{"compound": "clean AlN(101̄0)", "system": "surface N atom (bonded to Al, and to N of the adsorbate; 0.7 Å above the adsorbate-free surface's top heavy atom) beside reacted NF3 (split into N (on N) and 3 × F (on Al)), surface coverage 1.08 nm⁻²", "method": "r2SCAN+rVV10", "remark": "other products may be lower", "N-Al bond distance [Å]": 2.23, "N–N bond distance to the adsorbed species [Å]": 1.10}